Simulation summary

We ran r²SCAN on a B dopant on a C site (B_{C}) (next to 1 Si and 3 W) in NbWSi2C4 (space group P3m1) (1 of 16 replaced) and found that its density of states within about 0.4 eV of the Fermi level is 0.335 states/eV per atom. When a Bi dopant on an As site (Bi_{As}) in Be2SnSiAs4 (space group I-4) (Bi doping level: 5%) is calculated with DSH, the theoretical widest gap near the Fermi level is 1.221 eV and the theoretical gap between filled and empty levels is 1.221 eV.